Calculated properties

We ran optB88-vdW//r²SCAN+rVV10 on the reaction SnCl4 → SnCl3* + Cl* on SiO2 (amorphous, dried, strained exposed Si, 1.4 free OH/nm²) (1.45 nm² cell) (remark: r2SCAN+rVV10 missed its lab check on barriers; an unconfirmed saddle; one patch of a glass that a learned potential made; the slab has a lower form) and found that its barrier height measured from the adsorbed state is 0.57 eV and its ΔE‡ relative to the separated reactants is -0.37 eV.